First-principles data

Within HISS, a neutral chlorine-site vacancy (V<sub>Cl</sub>) in a sheet of TeAsCl (cell size N<sub>atoms</sub> = 36) (remark: doubtful) is found to have a CBM depth below vacuum of 5.43 eV.
Al₂GaInP₄ (Pmm2) was studied in DFT (r2SCAN), where its unit-cell parameter a equals 3.937 Å, its length of lattice vector b equals 7.900 Å and its c-axis lattice parameter equals 5.567 Å.
Within MACE-MPA-0 (machine-learned potential), Pb substituting for Ag in SrAu2Ag2 (I4/mmm) (1 in 10) is found to have a substitution energy E<sub>sub</sub> of 0.02 eV.
A slab cut parallel to the (100) plane of intermetallic Hf<sub>3</sub>Al<sub>2</sub> (thickness ≈ 11 Å, Sn substituted for the outermost Al) was studied in hybrid DFT (HSE06), where its near-Fermi-level density of states (DOS, window half-width ≈ 0.2 eV) equals 0.556 states/eV per atom.
Within hybrid DFT (HSE06), a lithium-on-silver substitution (Li<sub>Ag</sub>) in intermetallic Ca<sub>2</sub>AgAl<sub>7</sub> (No. 115) (on 1 of 4 sublattice sites) is found to have a near-Fermi-level density of states (DOS, window half-width ≈ 0.4 eV) of 0.209 states/eV per atom.
Within DFT (r2SCAN), a (1 0 0) slab of MgCu<sub>2</sub>GeSe<sub>4</sub> (No. 121) (slab thickness = 5.7 Å) is found to have an E<sub>vac</sub> − E<sub>VBM</sub> of 5.56 eV.
Within DFT (r2SCAN), Ta substituting for Zr (site 1 of 2) in HfZrMoN3 (P-6m2) (1 in 8) is found to have a near-Fermi-level density of states (DOS, window half-width ≈ 0.4 eV) of 0.496 states/eV per atom.
A slab cut parallel to the (100) plane of intermetallic RuCoNiAl (thickness ≈ 7 Å, Pt substituted for the outermost Al) was studied in DFT (r2SCAN) (remark: doubtful), where its vacuum work function equals 4.92 eV.
Within DFT (PBEsol), a potassium-on-strontium substitution (K<sub>Sr</sub>) (12-fold site) in Ruddlesden–Popper Sr<sub>3</sub>Ti<sub>2</sub>O<sub>7</sub> (on 1 of 6 sublattice sites) is found to have a substitution energy E<sub>sub</sub> of 4.58 eV.
Within hybrid DFT (HSE06), a selenium-on-phosphorus substitution (Se<sub>P</sub>) (site 2 of 4) in In<sub>7</sub>AlP<sub>4</sub>As<sub>4</sub> (No. 8) (on 1 of 12 sublattice sites) (remark: doubtful: it includes the strain energy of another functional's geometry) is found to have a substitution energy E<sub>sub</sub> of 0.41 eV.
Within vdW-DF2, a hafnium-on-copper substitution (Hf<sub>Cu</sub>) in La<sub>2</sub>CuO<sub>4</sub> (lanthanum cuprate) (No. 64) (on 1 of 4 sublattice sites) is found to have a near-Fermi-level density of states (DOS, window half-width ≈ 0.4 eV) of 0.108 states/eV per atom.
An antimony-on-phosphorus substitution (Sb<sub>P</sub>) (next to 3 Al and 1 In) in InAl<sub>5</sub>N<sub>3</sub>P<sub>3</sub> (No. 156) (on 1 of 12 sublattice sites) was studied in r2SCAN+SOC, where its near-Fermi-level density of states (DOS, window half-width ≈ 0.4 eV) equals 0.095 states/eV per atom.
A 2D sheet of In<sub>3</sub>SeF<sub>7</sub> was studied in HISS (remark: doubtful), where its E<sub>vac</sub> − E<sub>VBM</sub> equals 8.75 eV.
Within DFT (r2SCAN), a (1 1 0) slab of cobalt zinc silicide Co<sub>2</sub>ZnSi (No. 123) (slab thickness = 11.4 Å) is found to have a near-Fermi-level density of states (DOS, window half-width ≈ 0.2 eV) of 0.646 states/eV per atom.
Within DFT (PBEsol), a sodium-on-zirconium substitution (Na<sub>Zr</sub>) (9-fold site) in intermetallic Zr<sub>3</sub>Ga<sub>5</sub> (No. 63) (on 1 of 12 sublattice sites) is found to have a near-Fermi-level density of states (DOS, window half-width ≈ 0.4 eV) of 0.406 states/eV per atom.
intermetallic ScRuIn (No. 107) was studied in DFT (PBEsol), where its G<sub>Hill</sub> equals 67.22 GPa, its Young's modulus E in the Hill approximation equals 171.7 GPa, its C11 equals 209.3 GPa, its C12 equals 101.6 GPa, its C13 equals 99.14 GPa and its C33 equals 153.2 GPa.
A (0 1 0) slab of Fe<sub>2</sub>P<sub>2</sub>O<sub>7</sub> (ferrous pyrophosphate) (No. 14) (slab thickness = 14.7 Å) was studied in r2SCAN+rVV10, where its magnetic moment equals 0.73 μB/atom.
Within DFT (PBEsol), a slab cut parallel to the (11-20) plane of titanium indium nitride Ti<sub>2</sub>InN (~9 Å thick, indexed on the ordered crystal's axes, outermost In replaced by Ga) is found to have a near-Fermi-level density of states (DOS, window half-width ≈ 0.2 eV) of 0.591 states/eV per atom.
In the lab, undoped PbTe (rock-salt, Fm-3m) shows a band gap of 0.3 eV. A rhenium-on-lead substitution (Re<sub>Pb</sub>) in rock-salt lead telluride (6.25% Re doping) was studied in hybrid DFT (HSE06) (remark: doubtful), where its calculated largest gap near E<sub>F</sub> equals 0.469 eV and its calculated E<sub>gap</sub> (HOMO-LUMO) equals 0.469 eV.
Within DFT (r2SCAN), a (0 0 1) slab of yttrium gallium fluoride YGaF<sub>6</sub> (No. 225) (slab thickness = 8.1 Å) is found to have a γ<sub>surf</sub> of 0.69 J/m^2.
intermetallic Ni<sub>2</sub>Ag<sub>2</sub>In<sub>5</sub>Bi (No. 156) was studied in optPBE-vdW, where its near-Fermi-level density of states (DOS, window half-width ≈ 0.2 eV) equals 0.482 states/eV per atom.
A (11-20) slab of mercury zinc oxide HgZnO<sub>2</sub> (No. 166) (slab thickness = 8.0 Å) was studied in DFT (r2SCAN), where its CBM depth below vacuum equals 4.20 eV.
A cadmium-on-silver substitution (Cd<sub>Ag</sub>) (site 1 of 3) in intermetallic Sc<sub>6</sub>IrAg<sub>5</sub> (No. 71) (on 1 of 10 sublattice sites) was studied in SG4, where its near-Fermi-level density of states (DOS, window half-width ≈ 0.4 eV) equals 0.819 states/eV per atom.
A slab cut parallel to the (110) plane of intermetallic TiRuRhZn (thickness ≈ 8 Å, Pd substituted for the outermost Rh) was studied in DFT (PBEsol) (remark: doubtful), where its near-Fermi-level density of states (DOS, window half-width ≈ 0.2 eV) equals 0.589 states/eV per atom.